MoNiB2 [Pnma]
functional: r2SCAN
average volume per atom: 9.2 Å3/atom